First-principles data

Q: What does harmonic transition-state theory on optB88-vdW//rev-vdW-DF2 give for *MoO2Cl2 → *MoOCl2 + *O on Mo(110) predosed with hydrogen to 10.7 atoms nm⁻² (supercell area of 1.12 nm²) (remark: the same calculation in rev-vdW-DF2 missed its lab check on clean surfaces' barriers; the layer rearranges into a higher form than its reference, and a lower one may exist; it may split as it lands; may be too fast, as any rise to the separated fragments isn't counted)?
A: The decadic logarithm of the forward rate coefficient in s⁻¹ at 200 °C is 11.0, the decadic logarithm of the forward rate coefficient in s⁻¹ at 300 °C is 11.4 and the decadic logarithm of the forward rate coefficient in s⁻¹ at 400 °C is 11.7.